Computed values

optB88-vdW//r2SCAN+rVV10 predicts that the reaction O-H* + HfCl4 → O-HfCl3* + HCl at a full inhibitor layer of 1,3-dimethylimidazol-2-ylidene (bound by IMe + H* → C5H9N2*; 0.8 per nm²) on amorphous HfO2 with 6.7 OH per nm² (1.19 nm² cell) (remark: not checked against measurements; one patch of a glass that a learned potential made) has a ΔE, separated reactants → separated products of -1.28 eV.

rev-vdW-DF2//r2SCAN+rVV10 gives the reaction HfCp(NMe2)3 → C11H22HfN3* + H* (by C-H scission; HfCp(NMe2)3 = (cyclopentadienyl)tris(dimethylamido)hafnium) at a full inhibitor layer of butyltrihydroxysilane (bound by Si(nBu)(OH)3 → SiC4H11O3* + ½ H2; 5.4 per nm²) on bare W(110) (1.48 nm² cell) (remark: not checked against measurements; a surface atom is drawn up, over an unknown barrier; from a constrained structure, not a true saddle; its electronic state is in doubt) an apparent barrier (transition state vs. separated reactants) of 9.60 eV, a surface reaction barrier starting from the adsorbed state of 10.07 eV and an E_TS(inhibited) − E_TS(uninhibited), each at its best site of 12.27 eV.

transition-state theory on rev-vdW-DF2//r2SCAN+rVV10 predicts that (1,3-cyclohexadiene)(methylcyclopentadienyl)iridium adsorbed on a full inhibitor layer of (dimethylamino)trimethylsilane (bound by SiMe3(NMe2) + H* → SiC3H9* + C2H7N; 0.7 per nm²) on methylated a-SiO2 representing SiOCH, with surface densities of 2.8 nm⁻² for Si-CH3 and 1.4 nm⁻² for OH (A = 1.45 nm² per cell) (remark: not checked against measurements; one patch of a glass that a learned potential made; the slab may have a lower form; with estimated vibrations) has a base-10 logarithm of the rate constant for desorption of the intact molecule in s⁻¹ at 150 °C of 12.2.

transition-state theory on HSE06-D3(BJ)//r2SCAN+rVV10 gives the reaction Ru(PhEt)(Et-chd) → Ru(PhEt)* + Et-chd (Ru(PhEt)(Et-chd) = (1-ethyl-1,4-cyclohexadiene)(ethylbenzene)ruthenium) on a-InGaZnO4 with a surface OH coverage of 6.9 per nm² (cell footprint 1.16 nm², gas pressure set to 10 Pa) (remark: r2SCAN+rVV10 missed its lab check on sticking probabilities; a lower path may exist; one patch of a glass that a learned potential made; the saddle may be that of another motion; the slab has a lower form; with estimated vibrations) a log10 of the reverse rate constant in s⁻¹ at 250 °C of 5.3 and a log10 of the reactive uptake coefficient at 250 °C of -9.3.

transition-state theory on optB88-vdW//r2SCAN+rVV10 gives tricarbonyl(trimethylenemethane)ruthenium adsorbed on a full inhibitor layer of phenylphosphonic acid (bound by PhPO3H2 → PC6H6O3* + ½ H2; 4.5 per nm²), less one molecule per cell, on bare TiN(100) (1.78 nm² cell) (remark: not checked against measurements; with estimated vibrations) a molecular desorption activation energy from the local Arrhenius slope at 250 °C of 0.62 eV, a base-10 logarithm of the rate constant for desorption of the intact molecule in s⁻¹ at 150 °C of 10.1, a base-10 logarithm of the rate constant for desorption of the intact molecule in s⁻¹ at 250 °C of 11.5 and a base-10 logarithm of the rate constant for desorption of the intact molecule in s⁻¹ at 350 °C of 12.5.

transition-state theory on r2SCAN+rVV10 gives pentakis(dimethylamido)tantalum adsorbed on a full inhibitor layer of aniline (bound by aniline → C6H6N* + ½ H2; 5.4 per nm²) on bare Cu(111) slab (cell footprint 1.48 nm², gas pressure set to 10 Pa) (remark: not checked against measurements; with estimated vibrations) a log10 of the equilibrium fractional coverage by the intact molecule at 250 °C, ignoring reactions of -10.6.

optB88-vdW//r2SCAN+rVV10 gives the reaction Ru(tmm)(CO)3 → Ru(tmm)(CO)2* + CO* (Ru(tmm)(CO)3 = tricarbonyl(trimethylenemethane)ruthenium) at a full inhibitor layer of octylphosphonic acid (bound by OctPO3H2 → PC8H18O3* + ½ H2; 5.7 per nm²), less one molecule per cell, on bare Ru(0001) (1.57 nm² cell) (remark: not checked against measurements; from a constrained structure, not a true saddle; the inhibitors move aside, over an unknown barrier; the reference layer relaxed to a lower form) an apparent barrier (transition state vs. separated reactants) of 4.53 eV, a surface reaction barrier starting from the adsorbed state of 5.37 eV and an E_TS(inhibited) − E_TS(uninhibited), each at its best site of 7.68 eV.

r2SCAN+rVV10 gives the reaction Si-H* + Hf(MeCp)2Me(OMe) → Si-Hf(MeCp)2(OMe)* + CH4 (Hf(MeCp)2Me(OMe) = methoxo(methyl)bis(methylcyclopentadienyl)hafnium) on fully H-covered 4H-SiC(0001) with one adatom on each top Si site (A = 0.98 nm² per cell) (remark: on the hexagonally stacked one of this polytype's two terraces) a product-state length of the newly formed Hf–Si bond of 3.33 Å.

transition-state theory on rev-vdW-DF2//r2SCAN+rVV10 predicts that the reaction [C4H9O3P]H* + Hf(NMe2)4 → [C4H9O3P]Hf(NMe2)3* + HNMe2 (Hf(NMe2)4 = tetrakis(dimethylamido)hafnium) at a full inhibitor layer of butylphosphonic acid (bound by BuPO3H2 → PC4H10O3* + H*; 3.8 per nm²), less one molecule per cell, on clean TiSi2(001) with the C54 structure (cell footprint 1.57 nm², gas pressure set to 10 Pa) (remark: not checked against measurements; from a constrained structure, not a true saddle; the slab has a lower form; the true top may be higher; with estimated vibrations) has an Arrhenius activation energy of the reaction from the adsorbed state at 250 °C of 0.27 eV, a common logarithm of the forward reaction rate coefficient (per second, from the adsorbed state) at 250 °C of 5.4 and a log10 of the reactive uptake coefficient at 250 °C of -7.9.

transition-state theory on HSE06-D3(BJ)//r2SCAN+rVV10 gives the reaction O-H* + WOCl4 → O-WOCl3* + HCl at a full inhibitor layer of (dimethylamino)trimethylsilane (bound by SiMe3(NMe2) + H* → SiC3H9* + C2H7N; 2.7 per nm²) on a-Al2O3 with a surface OH coverage of 7.2 per nm² (cell footprint 1.11 nm², gas pressure set to 10 Pa) (remark: not checked against measurements; one patch of a glass that a learned potential made; the slab has a lower form; with estimated vibrations) a log10 of the net rate per site in s⁻¹ at 250 °C, for this reaction in the absence of competing ones of -5.7, a log10 of the net rate per site in s⁻¹ at 400 °C, for this reaction in the absence of competing ones of -4.7 and a log10 of the net rate per site in s⁻¹ at 550 °C, for this reaction in the absence of competing ones of -4.0.

HSE06-D3(BJ)//r2SCAN+rVV10 gives the reaction O-H* + Ru(EtCp)2 → O-Ru(EtCp)* + EtCpH (Ru(EtCp)2 = bis(ethylcyclopentadienyl)ruthenium) at a full inhibitor layer of bis(dimethylamino)dimethylsilane (bound by SiMe2(NMe2)2 + H* → SiC4H12N* + C2H7N; 2.0 per nm²), less one molecule per cell, on amorphous MoO3 with 4.1 OH per nm² (a model of molybdenum's native oxide) (1.46 nm² cell) (remark: not checked against measurements; from a constrained structure, not a true saddle; one patch of a glass that a learned potential made) an apparent barrier (transition state vs. separated reactants) of 1.50 eV and an E_TS(inhibited) − E_TS(uninhibited), each at its best site of 1.65 eV.

r2SCAN+rVV10 gives the reaction N-H* + Hf(NMe2)4 → N-Hf(NMe2)3* + HNMe2 (Hf(NMe2)4 = tetrakis(dimethylamido)hafnium) at a full inhibitor layer of (3-aminopropyl)triethoxysilane (bound by APTES → SiC9H22NO3* + H*; 1.7 per nm²) on a-Si3N4 with 4.3 NH2/nm² and 4.3 NH/nm² (A = 1.16 nm² per cell) (remark: an unconfirmed saddle; one patch of a glass that a learned potential made; the reference layer relaxed to a lower form; the slab has a lower form) a Bader charge on the reacting H atom in the transition state of 0.48 e and a Bader charge on the reacting Hf atom in the transition state of 2.51 e.